First-principles data

Compound	Space group	Theory	Result
TaNb₂B₄	Immm, #71	DFT-r2SCAN	distance between nearest boron atoms 1.80 Å; nearest-neighbour Nb–B distance 2.37 Å; nearest-neighbour Ta–B distance 2.45 Å
europium dibromide (EuBr₂)	P-3m1, #164	r2SCAN+rVV10	nearest-neighbour Eu–Br distance 3.02 Å
NiInGa2	Cmcm	DFT-r2SCAN	nearest-neighbour Ni–Ga distance 2.53 Å; nearest-neighbour Ni–In distance 2.55 Å
RbGdZnS₃	Cmcm, #63	r2SCAN+rVV10	nearest-neighbour Zn–S distance 2.30 Å; nearest-neighbour Gd–S distance 2.76 Å; nearest-neighbour Rb–S distance 3.34 Å